We ran TM on Cu₃Ag₂Ir (P2/m) and found that its volume is 13.6 Å³ per atom.